Computed values

Calculations on ruthenium(III) iodide (Pmmn) with rev-vdW-DF2 yield an energy of a P63/mcm structure above this one of 0.008 eV/atom and an energy of a P3112 structure above this one of 0.002 eV/atom.